Simulation summary

HSE06-D3(BJ)//r2SCAN+rVV10 run on non-crystalline HfO2 with an areal fluorine density of 6.7 atoms nm⁻², reaction F* + Hf(NEtMe)4 → NEtMe* + HfF(NEtMe)3 (Hf(NEtMe)4 = tetrakis(ethylmethylamido)hafnium), cell footprint 1.19 nm² (remark: not checked against measurements; one patch of a glass that a learned potential made; the slab has a lower form) finished: energy of the adsorbed products relative to the separated reactants = -2.52 eV, reaction energy from the separated reactants to the separated products = -0.35 eV, energy of desorption of the volatile product = 2.17 eV